| Compound | Space group | System | Functional | Remark | Result |
|---|---|---|---|---|---|
| gas-phase ion-pair dissociation e⁻ + Mo(O)H2 → MoH2⁺ (rearranged) + O⁻ + e⁻ | - | - | CCSD(T)//ωB97X-D3(BJ) | not checked against measurements; some of this molecule's thresholds have a large triples correction | thermochemical threshold energy at 0 K 12.19 eV |
| amorphous multicomponent oxide with In, Ga and Zn cations in a mole ratio of 1:3:6 | - | O atom (bonded to 1 In and 3 Zn at 1.98 to 2.09 Å), defect-free, quenched sample 1 | LAK on r2SCAN geometries | such values missed their lab check; a learned potential made the glass; the sign means little, as η is near 1 | quadrupole coupling C_Q of ¹⁷O 1.80 MHz |
| TaC (tantalum carbide) | Fm-3m, No. 225 | substitutional Au on the C site (Au_C), rich limits set by the pure elements or spontaneous vacancies, ignoring other compounds | r²SCAN | not checked against measurements | solution energy (Ta-rich, Au from bulk Au) 4.93 eV; solution energy (C-rich, Au from bulk Au) 5.56 eV |
| 0°-aligned SnSe2-on-GaSe heterobilayer with AbbA-BcA stacking order | - | sites lettered from the bottom, anions in capitals, strained to a common lattice | optB86b-vdW | not checked against measurements | theoretical band gap 0.53 eV |
| CCCCC* → CCCC* + C* on the Al-terminated θ-CuAl2 (001) surface | - | - | rev-vdW-DF2 | not checked against measurements; the surface itself rearranges | reaction energy (each species adsorbed separately) 0.52 eV |
| amorphous indium-zinc oxide (1:2 In:Zn) | - | In atom (bonded to 5 O; 3.90 Å from the defect) at an O vacancy (charge 0; the missing O was bonded to 3 In and 1 Zn; nearest metals In at 1.2 Å, Zn at 2.1 Å, In at 2.3 Å, In at 3.1 Å and In at 3.2 Å) | LAK on r2SCAN geometries | such values missed their lab check, which had only other elements; a learned potential made the glass; the structure isn't a minimum in HSE06 | quadrupole coupling C_Q of ¹¹⁵In -148 MHz |
| InGaZnO4 quenched into the amorphous state at 270 K ps⁻¹ | - | Zn atom (bonded to 4 O; 2.36 Å from the defect) at interstitial H (charge +1; as a hydroxyl; nearest metals Zn at 2.4 Å, In at 2.6 Å, Ga at 2.6 Å, In at 2.8 Å and In at 2.9 Å) | r²SCAN | not checked against measurements; a learned potential made the glass; without the cell's charged background, about 0.2 eV higher per unit of positive charge; with the core hole its sign may differ | initial-state Zn 1s binding-energy shift (relative to its element's mean in the defect-free film) 0.14 eV; initial-state Zn 1s binding-energy shift (relative to the same atom without the defect) 0.08 eV |
| Al3Y | P63/mmc | Al-Y divacancy | r2SCAN + transition-state theory with r2SCAN vibrations | this method missed its lab check on diffusion in compounds; a lower path may exist | log10 of the defect's own diffusion coefficient in cm²/s at 300 °C (along c) -17.7 |
| rocksalt MgO/BeO (110) superlattice | - | 2 and 2 cation planes in turn, stress-free, space group P1, pseudocubic axes a ≤ b | PBEsol | not checked against measurements; the rock-salt cell is probably only metastable | lattice constant a 4.093 Å; lattice constant b 4.096 Å; lattice constant c 4.297 Å; volume per formula unit 17.94 Å³; largest deviation of a cell angle from 90° 4.0 degrees |
| decomposition of adsorbed CCHCH(C)O to adsorbed CCHCHO and adsorbed atomic carbon on the Ru(0001) surface | - | - | RPBE//rev-vdW-DF2 | - | activation barrier from the adsorbed reactant 0.65 eV |
| gas-phase dissociative ionization e⁻ + AlH2(iPr) → AlH2 + iPr⁺ + 2 e⁻ | - | - | PBE0-D3(BJ)//ωB97X-D3(BJ) | not checked against measurements | thermochemical threshold energy at 0 K 10.19 eV |
| asymmetric 44.4° grain boundary (1 -11 5)/(-1 -1 1) (Σ21) in L12 Al3Sc | - | - | r2SCAN + Landauer transport | this method missed its lab check on pure metals' clean boundaries | specific resistance 1.93 fΩ m²; mean electron reflection probability (incident from the (1 -11 5) grain) 53.0 %; mean electron reflection probability (incident from the (-1 -1 1) grain) 50.5 %; Landauer conductance per area 0.2685 ×10¹⁵ S/m² |
| single gas-phase pair of neutral Ba and Pt atoms | - | lowest electronic state found, spin-unrestricted | scalar-relativistic r2SCAN | - | net number of unpaired spins (1.5 Å apart) 0.00; net number of unpaired spins (1.6 Å apart) 0.00; net number of unpaired spins (1.8 Å apart) 0.00; net number of unpaired spins (2 Å apart) 0.00; net number of unpaired spins (2.2 Å apart) 0.00 |
| polar orthorhombic (Pca21) HfO2 with Nd on 6.25% of the cation sites and compensating vacancies on 1.56% of the O sites | - | stress-free, one quasi-random Hf30Nd2O63 cell, uniform polarization reversal through the tetragonal structure | LDA | not checked against measurements; the tetragonal structure is distorted | switching barrier 49.6 meV per formula unit; energy of the reversed state relative to the start, with the dopants left in place 32.4 meV per formula unit; spontaneous polarization (half the charge switched along c) 51.0 μC/cm² |
| gas-phase reaction BMe2(OMe) → BMe(OMe) + Me | - | - | a collision-limit estimate on r2SCAN-D4//PBE0-D3(BJ) | not checked against measurements | log10 of an upper bound on the high-pressure rate constant in s⁻¹ (200 °C) -25.2; log10 of an upper bound on the high-pressure rate constant in s⁻¹ (300 °C) -17.6; log10 of an upper bound on the high-pressure rate constant in s⁻¹ (400 °C) -12.2 |
| an isolated pair of neutral Nb and I atoms | - | lowest electronic state found, spin-unrestricted | scalar-relativistic CCSD(T) | unlike r2SCAN's | net number of unpaired spins (0.6 Å apart) 2; net number of unpaired spins (1 Å apart) 0.00; net number of unpaired spins (1.1 Å apart) 0.00; net number of unpaired spins (1.5 Å apart) 2; net number of unpaired spins (1.6 Å apart) 2; net number of unpaired spins (1.8 Å apart) 2 |
| polar orthorhombic (Pca21) ZrO2 with Sr on 3.12% of the cation sites and Ta on 6.25% of the cation sites | - | stress-free, one quasi-random Zr29Ta2SrO64 cell | r2SCAN+rVV10 | - | volume per cation site 34.02 Å³; mean polar displacement of the anions from their fluorite sites 0.290 Å |
| SiOC(CH3)(CHC(CH3)(O)) adsorbed on Ir(211) | - | - | rev-vdW-DF2 | - | net Bader charge on the adsorbate 0.46 e; work function change on adsorption (one adsorbate per 1.09 nm²) -0.55 eV; highest harmonic wavenumber of the adsorbate 3070 cm-1 |
| beta-silicon nitride | - | defect pair of a Si-on-N antisite and a N vacancy (Si_N–V_N), charge +2, C1 symmetry, atom: the defect's Si, with 1 N and 3 Si as neighbours | HSE06 at r2SCAN's lattice | - | single-atom (Einstein) wavenumber (stiffest axis, with all other atoms held) 550 cm-1 |
| 5-layer stack of WSe2 in AbA BcB CaC BcB AbA stacking | - | sites lettered from the bottom, anions in capitals | LDA | not checked against measurements | valence band maximum relative to the vacuum above -4.973 eV; conduction band minimum relative to the vacuum above -4.002 eV |
| the gas-phase reaction SiH3Br → SiH2 + HBr | - | - | transition-state theory on ωB97M(2)//PBE0-D3(BJ) | not checked against measurements; the saddle lies below the separated products | log10 of the high-pressure rate constant in s⁻¹ (200 °C) -18.3; log10 of the high-pressure rate constant in s⁻¹ (300 °C) -12.5; log10 of the high-pressure rate constant in s⁻¹ (400 °C) -8.4 |
| Al | Fm-3m | cleavage through a sheet of Ag on Al sites in the (111) plane, 3.63 Ag per nm² or 1 per 4 primitive cells of the plane, neutral cell, cut between atomic planes 2.30 Å apart | PBEsol on rescaled r2SCAN geometries | the same calculation in r2SCAN missed its lab check | change in the relaxed work of separation per Ag atom (its segregation energy from the crystal to the new surface, negative if it embrittles) -0.20 eV; relative change in the relaxed work of separation (from the pure crystal's) -5.8 % |
| MoP (molybdenum phosphide) | P-6m2, No. 187 | free-standing (10-10) slab, 1.12 nm thick,, 8 atomic layers, unlike faces with the top one P-terminated, with 9.7 F atoms/nm² adsorbed in an ordered layer on the top face, 300 K, current along [0001] | PBEsol on rescaled r2SCAN geometries | not checked against measurements | ballistic conductance per width (Fermi level shifted by -0.2 eV) 10.4 G₀/nm; ballistic conductance per width (Fermi level shifted by -0.1 eV) 8.12 G₀/nm; ballistic conductance per width (Fermi level shifted by +0.1 eV) 7.83 G₀/nm; ballistic conductance per width (Fermi level shifted by +0.2 eV) 8.20 G₀/nm |
| a free-standing (011) film of 8 cation layers cut from polar orthorhombic (Pca21) Hf0.5Zr0.5O2 | - | polar axis c, Hf and Zr in alternate planes, with 5 H2O taken up on each face per 37 Å² cell | one-shot HSE06 on r2SCAN+rVV10 orbitals and geometries | the same calculation in r2SCAN+rVV10 missed its lab check; includes the effect of the field from its faces' net charge; rough, as the bare film leaves this phase | energy change from the bare film (per H2O taken up, negative if favorable) -0.783 eV |
| a Ge dangling bond (backed by three Ge) near the interface of GeO2 on Ge(001) | - | 1.5 Å into the Ge from interface 2, total charge 0, reaction: Ge• + HF → Ge-F + H | r²SCAN | one path at one site in one model; the released atom ends up bonded, not free; the reactants have a lower arrangement; not checked against measurements | energy of the initial state relative to the neutral dangling bond alone and HF in the gas -0.10 eV |
| the gas-phase reaction TaEt3 → TaEt2 + Et | - | - | a collision-limit estimate on PBE0-D3(BJ) | not checked against measurements; a ground state's spin is unsure | log10 of an upper bound on the high-pressure rate constant in s⁻¹ (200 °C) -10.5; log10 of an upper bound on the high-pressure rate constant in s⁻¹ (300 °C) -5.3; log10 of an upper bound on the high-pressure rate constant in s⁻¹ (400 °C) -1.6 |
| antiferrodistortive strontium titanate | - | Ti vacancy (V_Ti), charge -3, spin 1/2, about C1 symmetry, nucleus: O with 2 Ti at 1.90 to 2.06 Å and 3 Sr at 2.68 to 2.83 Å, 5.12 Å from the atom with the most spin | HSE06 | this charge is never the stable one; some of the distortion may be the host's own | isotropic ¹⁷O hyperfine coupling a -3.12 MHz; axial ¹⁷O hyperfine coupling b (A∥ = a + 2b) -3.03 MHz; quadrupole coupling eQVzz/h of ¹⁷O -1.02 MHz; field-gradient asymmetry η 0.61; net spin on the atom (in its Voronoi cell) 0.018 electrons; net s spin on the atom (in its PAW sphere) 0.001 electrons |
| Y_Ta in a-Ru50Ta50 | - | mean over sites | PBEsol on r2SCAN geometries | not checked against measurements; a learned potential made the glass; only 2 sites gave a value | substitution energy (against bulk Y and bulk Ta) 0.74 eV |
| Al_Cu in Cu(111) (site depth 4.1 Å) | - | - | r2SCAN+rVV10 on rescaled rev-vdW-DF2 geometries | the same calculation in rev-vdW-DF2 missed its lab check on pure metals | substitution energy (Al taken from solid Al, Cu returned to solid Cu) -0.72 eV |
| isolated slab of 2 cation layers cleaved from bulk brookite TiO2 parallel to (210) | - | indexed on a 9.2 × 5.4 × 5.1 Å cell, bare | r2SCAN+rVV10 | this method missed its lab check | change from the bulk in the spacing between cation layers 1 and 2 (counted from the surface, mean of both faces) -0.4 % |
| a-SiO2 (4.1 OH/nm²) | - | surface O atom (bonded to Si, and to Si of the adsorbate; 0.4 Å below the adsorbate-free surface's top heavy atom) beside the adsorbed product of the step O-Si(nPr)(OMe)2* + H2O → O-Si(nPr)(OH)(OMe)* + MeOH (earlier: Si(nPr)(OMe)3 binds at O-H and loses OMe as MeOH), coverage 0.69 per nm² | PBEsol ΔSCF on r2SCAN+rVV10 geometries | its lab check passed, but had no case like this; one small patch, and a learned potential made the glass; the surface is metastable, as it has a lower form; the product may have lower forms | core-level O 1s binding energy (from the vacuum level of the adsorbate-free surface, calibrated to one measured line) 537.74 eV; core-level O 1s binding-energy shift (relative to the substrate's own line) -0.42 eV |
| silicon-I | - | As interstitial (As_i), charge -1, atom: As with 6 Si at 2.26 to 2.91 Å, part of the defect | HSE06 ΔSCF on r2SCAN geometries | such values missed their lab check; one k-point can split like atoms by about 0.3 eV | core-level As 3d binding-energy shift (relative to As on Si's site at charge +1) -2.78 eV |